Relaxed structures from a DFT study of AlH(EtCp) adsorbed on Al/Ru-terminated RuAl(110)

They can include metastable forms and reference structures, such as a clean host or a free molecule. Learned potentials proposed many of the starting structures, and made any amorphous part.

A slab (Al33C7H10Ru32), relaxed in rev-vdW-DF2 with the first 32 atoms held:
82
Lattice="10.3674 0 0 -3.4558 9.7744 0 0 0 25" pbc="T T F"
Ru 0.864 1.222 6
Al 3.456 1.222 6
Ru 6.048 1.222 6
Al 8.639 1.222 6
Al 0 3.665 6
Ru 2.592 3.665 6
Al 5.184 3.665 6
Ru 7.776 3.665 6
Ru -0.864 6.109 6
Al 1.728 6.109 6
Ru 4.32 6.109 6
Al 6.912 6.109 6
Al -1.728 8.553 6
Ru 0.864 8.553 6
Al 3.456 8.553 6
Ru 6.048 8.553 6
Al 0 0 8.116
Ru 2.592 0 8.116
Al 5.184 0 8.116
Ru 7.776 0 8.116
Ru -0.864 2.444 8.116
Al 1.728 2.444 8.116
Ru 4.32 2.444 8.116
Al 6.912 2.444 8.116
Al -1.728 4.887 8.116
Ru 0.864 4.887 8.116
Al 3.456 4.887 8.116
Ru 6.048 4.887 8.116
Ru -2.592 7.331 8.116
Al 0 7.331 8.116
Ru 2.592 7.331 8.116
Al 5.184 7.331 8.116
Ru 0.872 1.216 10.212
Al 3.461 1.224 10.21
Ru 6.05 1.217 10.204
Al 8.642 1.224 10.196
Al -0.004 3.662 10.242
Ru 2.588 3.663 10.215
Al 5.179 3.66 10.22
Ru 7.763 3.666 10.2
Ru -0.859 6.111 10.204
Al 1.74 6.12 10.218
Ru 4.328 6.105 10.205
Al 6.915 6.119 10.22
Al -1.736 8.547 10.227
Al 3.449 8.541 10.213
Ru 0.861 8.561 10.206
Ru 6.045 8.556 10.207
Ru 2.605 0.023 12.3
Ru 7.781 0.008 12.278
Ru 4.315 2.422 12.306
Al 6.898 2.445 12.339
Al 1.711 2.458 12.329
Al -1.723 4.888 12.262
Al 3.486 4.868 12.328
Ru 6.051 4.891 12.303
Al 5.163 7.339 12.33
Ru 7.756 7.327 12.334
Al -0.037 7.362 12.309
Al -3.446 9.769 12.35
Al 1.745 9.761 12.342
Ru 9.476 2.417 12.353
Ru 0.893 4.933 12.405
Ru 2.585 7.321 12.358
H 1.494 6.254 13.415
Al -0.096 3.762 14.315
H -2.21 6.932 14.675
H 6.99 4.723 14.859
H 6.592 7.112 15.515
C 7.591 6.663 15.599
C 7.49 5.149 15.76
H 8.206 2.284 15.876
C 8.982 3.029 16.036
C -1.568 4.445 15.985
C -0.288 5.037 16.187
H -0.066 6.101 16.156
C -0.009 2.753 16.296
H 0.441 1.766 16.369
C 0.674 3.999 16.384
H -2.255 7.138 16.444
H 1.74 4.139 16.542
H 6.818 4.909 16.602

A slab (Al33C7H10Ru32), relaxed in rev-vdW-DF2 with the first 32 atoms held:
82
Lattice="10.3674 0 0 -3.4558 9.7744 0 0 0 25" pbc="T T F"
Ru 0.864 1.222 6
Al 3.456 1.222 6
Ru 6.048 1.222 6
Al 8.639 1.222 6
Al 0 3.665 6
Ru 2.592 3.665 6
Al 5.184 3.665 6
Ru 7.776 3.665 6
Ru -0.864 6.109 6
Al 1.728 6.109 6
Ru 4.32 6.109 6
Al 6.912 6.109 6
Al -1.728 8.553 6
Ru 0.864 8.553 6
Al 3.456 8.553 6
Ru 6.048 8.553 6
Al 0 0 8.116
Ru 2.592 0 8.116
Al 5.184 0 8.116
Ru 7.776 0 8.116
Ru -0.864 2.444 8.116
Al 1.728 2.444 8.116
Ru 4.32 2.444 8.116
Al 6.912 2.444 8.116
Al -1.728 4.887 8.116
Ru 0.864 4.887 8.116
Al 3.456 4.887 8.116
Ru 6.048 4.887 8.116
Ru -2.592 7.331 8.116
Al 0 7.331 8.116
Ru 2.592 7.331 8.116
Al 5.184 7.331 8.116
Ru 0.872 1.223 10.213
Al 3.445 1.206 10.225
Ru 6.048 1.221 10.222
Al 8.639 1.232 10.212
Al -0.002 3.654 10.174
Ru 2.608 3.658 10.215
Al 5.191 3.659 10.197
Ru 7.77 3.678 10.217
Ru -0.876 6.096 10.188
Al 1.737 6.102 10.245
Ru 4.318 6.098 10.234
Al 6.913 6.138 10.226
Ru 0.876 8.561 10.189
Al 3.466 8.55 10.215
Ru 6.045 8.556 10.212
Al -1.744 8.559 10.293
Al -0.053 7.363 12.14
Ru 7.768 0.035 12.295
Al 10.349 0.029 12.282
Al 1.769 2.417 12.343
Ru 4.348 2.446 12.288
Ru -0.839 2.509 12.286
Ru 0.822 4.832 12.334
Ru 6.027 4.884 12.284
Al 5.203 7.345 12.345
Al 6.93 2.459 12.351
Al 3.427 4.883 12.354
Al 8.617 4.948 12.355
Ru 2.639 7.373 12.417
Al 1.692 9.743 12.369
Ru 7.771 7.335 12.512
Ru -0.858 9.759 12.484
H 2.484 7.875 14.024
Al 1.196 6.42 14.171
C -2.57 8.282 14.533
C -1.679 9.465 14.52
C -0.33 9.005 14.628
C -1.794 7.094 14.741
H 1.44 0.651 14.918
H -1.295 4.204 14.904
H 6.779 8.366 14.925
C -0.344 7.522 15.006
H 0.456 9.641 15.04
H 7 5.684 15.165
C 7.974 5.98 15.591
C -1.533 4.745 15.836
H -0.193 7.474 16.108
H -0.574 5.004 16.314
H 8.312 4.041 16.501
H 7.75 6.433 16.58

A slab (Al33C7H10Ru32), relaxed in rev-vdW-DF2 with the first 32 atoms held:
82
Lattice="10.3674 0 0 -3.4558 9.7744 0 0 0 25" pbc="T T F"
Ru 0.864 1.222 6
Al 3.456 1.222 6
Ru 6.048 1.222 6
Al 8.639 1.222 6
Al 0 3.665 6
Ru 2.592 3.665 6
Al 5.184 3.665 6
Ru 7.776 3.665 6
Ru -0.864 6.109 6
Al 1.728 6.109 6
Ru 4.32 6.109 6
Al 6.912 6.109 6
Al -1.728 8.553 6
Ru 0.864 8.553 6
Al 3.456 8.553 6
Ru 6.048 8.553 6
Al 0 0 8.116
Ru 2.592 0 8.116
Al 5.184 0 8.116
Ru 7.776 0 8.116
Ru -0.864 2.444 8.116
Al 1.728 2.444 8.116
Ru 4.32 2.444 8.116
Al 6.912 2.444 8.116
Al -1.728 4.887 8.116
Ru 0.864 4.887 8.116
Al 3.456 4.887 8.116
Ru 6.048 4.887 8.116
Ru -2.592 7.331 8.116
Al 0 7.331 8.116
Ru 2.592 7.331 8.116
Al 5.184 7.331 8.116
Ru 0.85 1.228 10.211
Al 3.452 1.205 10.214
Ru 6.04 1.227 10.223
Al 8.614 1.21 10.241
Ru 2.598 3.647 10.207
Al 0.009 3.668 10.197
Al 5.191 3.668 10.218
Ru 7.781 3.672 10.238
Ru -0.866 6.103 10.212
Al 1.726 6.093 10.217
Ru 4.314 6.103 10.201
Al 6.907 6.106 10.248
Ru 0.882 8.537 10.215
Al -1.708 8.569 10.167
Al 3.463 8.575 10.244
Ru 6.061 8.567 10.194
Al 5.165 7.363 12.199
Al 5.159 0.005 12.336
Al 10.329 0.018 12.347
Al 1.748 2.404 12.34
Ru 4.305 2.429 12.292
Ru -0.842 2.48 12.281
Ru 0.847 4.838 12.302
Al 3.441 4.884 12.315
Al 8.607 4.928 12.347
Al 0.019 7.291 12.349
Ru 2.56 7.32 12.31
Ru -2.546 7.408 12.318
Ru -0.897 9.724 12.291
Ru 7.754 0.003 12.42
Al 6.921 2.442 12.366
Ru 5.994 4.859 12.458
H 5.806 4.689 14.134
Al 6.655 6.428 14.204
H 3.082 6.846 14.176
H 7.512 0.134 14.619
C 4.848 9.196 14.939
H 10.07 0.779 15.226
C 3.286 7.167 15.258
C 4.602 7.868 15.334
C 6.167 9.569 15.364
H 2.48 7.879 15.497
H 3.89 5.136 15.776
H 2.154 5.455 15.949
C 5.832 7.357 15.919
C 6.764 8.482 15.969
C 3.153 5.893 16.084
H -2.598 8.442 16.385
H 5.828 6.555 16.666
H 3.298 6.103 17.155

A slab (Al33C7H10Ru32), relaxed in rev-vdW-DF2 with the first 32 atoms held:
82
Lattice="10.3674 0 0 -3.4558 9.7744 0 0 0 25" pbc="T T F"
Ru 0.864 1.222 6
Al 3.456 1.222 6
Ru 6.048 1.222 6
Al 8.639 1.222 6
Al 0 3.665 6
Ru 2.592 3.665 6
Al 5.184 3.665 6
Ru 7.776 3.665 6
Ru -0.864 6.109 6
Al 1.728 6.109 6
Ru 4.32 6.109 6
Al 6.912 6.109 6
Al -1.728 8.553 6
Ru 0.864 8.553 6
Al 3.456 8.553 6
Ru 6.048 8.553 6
Al 0 0 8.116
Ru 2.592 0 8.116
Al 5.184 0 8.116
Ru 7.776 0 8.116
Ru -0.864 2.444 8.116
Al 1.728 2.444 8.116
Ru 4.32 2.444 8.116
Al 6.912 2.444 8.116
Al -1.728 4.887 8.116
Ru 0.864 4.887 8.116
Al 3.456 4.887 8.116
Ru 6.048 4.887 8.116
Ru -2.592 7.331 8.116
Al 0 7.331 8.116
Ru 2.592 7.331 8.116
Al 5.184 7.331 8.116
Ru 0.873 1.211 10.212
Ru 6.033 1.242 10.21
Al 8.643 1.206 10.212
Al 0.006 3.669 10.2
Ru 2.602 3.652 10.207
Al 5.187 3.678 10.244
Ru 7.782 3.663 10.201
Ru -0.873 6.109 10.213
Al 1.717 6.106 10.221
Ru 4.326 6.119 10.193
Al 6.903 6.086 10.239
Ru 6.06 8.539 10.212
Al -1.72 8.553 10.214
Ru 0.856 8.559 10.226
Al 3.461 8.561 10.198
Al 3.466 1.231 10.269
Al 3.39 4.955 12.238
Al 5.185 0.042 12.275
Al 10.352 0.016 12.348
Al 1.758 2.418 12.281
Al 6.966 2.385 12.273
Ru -0.848 2.462 12.276
Ru 0.809 4.861 12.317
Al 8.582 4.897 12.343
Ru -2.591 7.336 12.281
Ru 2.612 7.373 12.284
Ru 4.335 9.717 12.302
Ru 6.015 4.83 12.407
Al 0.022 7.308 12.353
Al 5.216 7.27 12.351
Ru -0.906 9.712 12.467
Ru 4.354 2.581 12.571
H -1.238 9.403 14.103
Al 3.539 1.024 14.291
C 5.563 3.48 14.315
H 5.863 4.613 14.287
H 1.379 4.096 14.401
H 3.54 5.267 14.711
C 4.216 3.218 14.838
H 7.567 2.627 14.973
C 6.481 2.615 15.087
C 3.348 4.366 15.326
C 1.845 4.139 15.42
C 4.339 2.04 15.81
C 5.783 1.805 15.931
H 1.585 3.192 15.92
H 1.355 4.96 15.96
H 3.73 4.614 16.338
H 6.222 1.032 16.562
H 3.738 2.09 16.728

A slab (Al33C7H10Ru32), relaxed in rev-vdW-DF2 with the first 32 atoms held:
82
Lattice="10.3674 0 0 -3.4558 9.7744 0 0 0 25" pbc="T T F"
Ru 0.864 1.222 6
Al 3.456 1.222 6
Ru 6.048 1.222 6
Al 8.639 1.222 6
Al 0 3.665 6
Ru 2.592 3.665 6
Al 5.184 3.665 6
Ru 7.776 3.665 6
Ru -0.864 6.109 6
Al 1.728 6.109 6
Ru 4.32 6.109 6
Al 6.912 6.109 6
Al -1.728 8.553 6
Ru 0.864 8.553 6
Al 3.456 8.553 6
Ru 6.048 8.553 6
Al 0 0 8.116
Ru 2.592 0 8.116
Al 5.184 0 8.116
Ru 7.776 0 8.116
Ru -0.864 2.444 8.116
Al 1.728 2.444 8.116
Ru 4.32 2.444 8.116
Al 6.912 2.444 8.116
Al -1.728 4.887 8.116
Ru 0.864 4.887 8.116
Al 3.456 4.887 8.116
Ru 6.048 4.887 8.116
Ru -2.592 7.331 8.116
Al 0 7.331 8.116
Ru 2.592 7.331 8.116
Al 5.184 7.331 8.116
Ru 0.849 1.228 10.211
Al 3.451 1.205 10.213
Ru 6.04 1.228 10.223
Al 8.613 1.21 10.241
Ru 2.599 3.647 10.207
Al 0.009 3.669 10.196
Al 5.191 3.669 10.218
Ru 7.781 3.672 10.239
Ru -0.866 6.103 10.212
Al 1.725 6.093 10.217
Ru 4.313 6.103 10.201
Al 6.906 6.106 10.248
Ru 0.881 8.537 10.215
Al -1.708 8.57 10.166
Al 3.463 8.576 10.244
Ru 6.061 8.568 10.193
Al 5.164 7.364 12.197
Al 5.158 0.005 12.335
Al 10.328 0.02 12.349
Al 1.747 2.404 12.34
Ru 4.305 2.43 12.292
Ru -0.843 2.482 12.28
Ru 0.847 4.838 12.302
Al 3.441 4.884 12.315
Al 8.607 4.929 12.347
Al 0.019 7.291 12.348
Ru 2.559 7.32 12.308
Ru -2.546 7.411 12.315
Ru -0.897 9.725 12.291
Ru 7.754 0.003 12.421
Al 6.92 2.444 12.366
Ru 5.995 4.862 12.461
H 5.811 4.701 14.14
Al 6.657 6.44 14.203
H 3.08 6.848 14.177
H 7.474 0.146 14.609
C 4.823 9.218 14.919
H 10.025 0.827 15.201
C 3.288 7.171 15.257
C 4.596 7.889 15.322
C 6.138 9.611 15.342
H 2.476 7.872 15.503
H 3.924 5.148 15.77
C 5.835 7.396 15.905
C 6.752 8.534 15.949
H 2.185 5.443 15.955
C 3.179 5.895 16.083
H -2.608 8.509 16.359
H 5.84 6.604 16.662
H 3.328 6.106 17.154

A slab (Al33C7H10Ru32), relaxed in rev-vdW-DF2 with the first 32 atoms held:
82
Lattice="10.3674 0 0 -3.4558 9.7744 0 0 0 25" pbc="T T F"
Ru 0.864 1.222 6
Al 3.456 1.222 6
Ru 6.048 1.222 6
Al 8.639 1.222 6
Al 0 3.665 6
Ru 2.592 3.665 6
Al 5.184 3.665 6
Ru 7.776 3.665 6
Ru -0.864 6.109 6
Al 1.728 6.109 6
Ru 4.32 6.109 6
Al 6.912 6.109 6
Al -1.728 8.553 6
Ru 0.864 8.553 6
Al 3.456 8.553 6
Ru 6.048 8.553 6
Al 0 0 8.116
Ru 2.592 0 8.116
Al 5.184 0 8.116
Ru 7.776 0 8.116
Ru -0.864 2.444 8.116
Al 1.728 2.444 8.116
Ru 4.32 2.444 8.116
Al 6.912 2.444 8.116
Al -1.728 4.887 8.116
Ru 0.864 4.887 8.116
Al 3.456 4.887 8.116
Ru 6.048 4.887 8.116
Ru -2.592 7.331 8.116
Al 0 7.331 8.116
Ru 2.592 7.331 8.116
Al 5.184 7.331 8.116
Ru 0.863 1.216 10.203
Al 3.457 1.227 10.243
Ru 6.054 1.216 10.212
Al 8.641 1.231 10.228
Al -0.009 3.66 10.22
Ru 2.587 3.678 10.199
Al 5.182 3.663 10.196
Ru 7.771 3.667 10.207
Ru -0.858 6.103 10.205
Al 1.731 6.115 10.221
Ru 4.324 6.11 10.204
Al 6.919 6.119 10.213
Al -1.735 8.539 10.22
Al 3.455 8.547 10.209
Ru 0.865 8.558 10.216
Ru 6.038 8.553 10.205
Al 5.159 0.014 12.332
Al 10.324 0.026 12.31
Al 1.724 2.439 12.255
Al 6.915 2.437 12.349
Ru -0.871 2.465 12.335
Ru 0.859 4.883 12.304
Al 3.447 4.903 12.337
Ru 6.039 4.881 12.278
Al 8.621 4.908 12.329
Al 0.029 7.309 12.327
Ru 2.61 7.346 12.306
Al 5.202 7.321 12.342
Ru 4.299 9.755 12.299
Ru 4.331 2.481 12.353
Ru -2.587 7.346 12.358
Ru -0.902 9.733 12.412
H -1.872 8.674 13.439
Al 3.307 1.305 14.318
H -0.403 2.227 14.636
H 1.271 4.086 14.786
H -1.114 3.661 15.438
C -0.353 2.877 15.545
C 1.035 3.49 15.701
H 3.971 3.795 15.838
C 2.14 2.504 15.953
C 3.533 2.814 16.012
H 1.092 0.532 16.152
C 2.017 1.103 16.18
C 4.258 1.62 16.303
C 3.318 0.556 16.402
H 5.339 1.536 16.392
H -0.63 2.244 16.403
H 1.028 4.226 16.525
H 0.091 9.284 16.587

A slab (Al33C7H10Ru32), relaxed in rev-vdW-DF2 with the first 32 atoms held:
82
Lattice="10.3674 0 0 -3.4558 9.7744 0 0 0 25" pbc="T T F"
Ru 0.864 1.222 6
Al 3.456 1.222 6
Ru 6.048 1.222 6
Al 8.639 1.222 6
Al 0 3.665 6
Ru 2.592 3.665 6
Al 5.184 3.665 6
Ru 7.776 3.665 6
Ru -0.864 6.109 6
Al 1.728 6.109 6
Ru 4.32 6.109 6
Al 6.912 6.109 6
Al -1.728 8.553 6
Ru 0.864 8.553 6
Al 3.456 8.553 6
Ru 6.048 8.553 6
Al 0 0 8.116
Ru 2.592 0 8.116
Al 5.184 0 8.116
Ru 7.776 0 8.116
Ru -0.864 2.444 8.116
Al 1.728 2.444 8.116
Ru 4.32 2.444 8.116
Al 6.912 2.444 8.116
Al -1.728 4.887 8.116
Ru 0.864 4.887 8.116
Al 3.456 4.887 8.116
Ru 6.048 4.887 8.116
Ru -2.592 7.331 8.116
Al 0 7.331 8.116
Ru 2.592 7.331 8.116
Al 5.184 7.331 8.116
Ru 0.853 1.243 10.226
Al 3.451 1.209 10.179
Ru 6.06 1.214 10.215
Al 8.637 1.201 10.207
Ru 2.583 3.649 10.193
Ru 7.779 3.648 10.234
Al 0.006 3.702 10.219
Al 5.192 3.654 10.247
Ru -0.87 6.117 10.21
Ru 4.327 6.115 10.187
Al 6.92 6.105 10.206
Al 3.449 8.542 10.241
Ru 6.053 8.55 10.22
Al -1.726 8.572 10.211
Ru 0.873 8.552 10.209
Al 1.712 6.116 10.289
Al 3.401 4.917 12.149
Ru 2.607 0.07 12.294
Ru 4.278 2.384 12.345
Ru 9.498 2.45 12.267
Al -1.71 4.901 12.339
Al 5.146 7.292 12.343
Ru -2.601 7.365 12.285
Al -0.023 7.373 12.279
Al 1.756 9.747 12.331
Ru 4.34 9.77 12.328
Al 0.013 0.015 12.357
Al 6.887 2.429 12.353
Al 1.717 2.513 12.396
Ru 6.101 4.925 12.401
Ru 0.855 4.912 12.489
Ru 2.591 7.316 12.489
H 6.012 5.335 14.041
Al 4.666 3.978 14.169
H 4.301 9.367 14.425
C 0.886 5.812 14.526
C 1.748 7.019 14.537
C 1.725 4.662 14.63
C 3.119 6.634 14.697
H -0.133 5.851 14.918
H 1.357 7.966 14.918
C 3.141 5.115 14.977
H 1.355 3.726 15.053
H 5.148 7.148 15.233
C 4.014 8.974 15.437
C 4.118 7.456 15.492
H 3 9.343 15.648
H 3.239 5.009 16.081
H 4.712 9.439 16.149
H 3.988 7.154 16.553

A slab (Al33C7H10Ru32), relaxed in rev-vdW-DF2 with the first 32 atoms held:
82
Lattice="10.3674 0 0 -3.4558 9.7744 0 0 0 25" pbc="T T F"
Ru 0.864 1.222 6
Al 3.456 1.222 6
Ru 6.048 1.222 6
Al 8.639 1.222 6
Al 0 3.665 6
Ru 2.592 3.665 6
Al 5.184 3.665 6
Ru 7.776 3.665 6
Ru -0.864 6.109 6
Al 1.728 6.109 6
Ru 4.32 6.109 6
Al 6.912 6.109 6
Al -1.728 8.553 6
Ru 0.864 8.553 6
Al 3.456 8.553 6
Ru 6.048 8.553 6
Al 0 0 8.116
Ru 2.592 0 8.116
Al 5.184 0 8.116
Ru 7.776 0 8.116
Ru -0.864 2.444 8.116
Al 1.728 2.444 8.116
Ru 4.32 2.444 8.116
Al 6.912 2.444 8.116
Al -1.728 4.887 8.116
Ru 0.864 4.887 8.116
Al 3.456 4.887 8.116
Ru 6.048 4.887 8.116
Ru -2.592 7.331 8.116
Al 0 7.331 8.116
Ru 2.592 7.331 8.116
Al 5.184 7.331 8.116
Ru 0.873 1.215 10.227
Al 3.46 1.241 10.207
Ru 6.043 1.212 10.231
Al 8.639 1.237 10.214
Al 0.006 3.661 10.213
Ru 2.6 3.669 10.219
Al 5.202 3.665 10.242
Ru 7.774 3.671 10.208
Ru -0.858 6.114 10.211
Al 1.721 6.108 10.166
Ru 4.317 6.093 10.188
Al -1.746 8.525 10.222
Ru 0.844 8.569 10.216
Al 3.44 8.553 10.249
Ru 6.046 8.569 10.192
Al 6.928 6.104 10.289
Al 5.227 7.291 12.15
Ru 2.568 0.022 12.272
Ru -0.828 2.445 12.3
Ru 4.324 2.425 12.329
Al 6.922 2.463 12.325
Al -1.674 4.877 12.279
Ru 0.931 4.941 12.28
Ru 2.531 7.258 12.336
Al -0.05 7.365 12.344
Al 1.727 9.748 12.35
Ru 7.793 0.053 12.41
Al 1.736 2.475 12.358
Al 3.534 4.891 12.353
Al 6.885 9.724 12.376
Ru 6.076 4.887 12.477
Ru 7.755 7.317 12.502
H 8.291 0.056 14.028
Al 3.883 8.148 14.161
H 4.337 2.8 14.416
C 7.704 6.401 14.528
C 6.86 5.181 14.552
C 6.845 7.542 14.617
C 5.489 5.547 14.715
H 7.266 4.236 14.92
H -1.649 6.382 14.933
C 5.437 7.06 14.976
H 7.196 8.482 15.047
H 3.452 5.018 15.188
C 4.598 3.202 15.432
C 4.477 4.717 15.481
H 5.612 2.846 15.665
H 3.891 2.73 16.13
H 5.342 7.18 16.079
H 4.571 5.026 16.543
